[r²SCAN+rVV10] bare tungsten(110), (diisopropylamino)silane adsorbed, simulation cell cross-section 1.13 nm²: d_min(Si_molecule–W_surface) = 2.49 Å, d_min(H_molecule–W_surface) = 1.80 Å, largest Si-H bond stretch on adsorption = 18 %, q_Bader of the adsorbed molecule = -0.64 e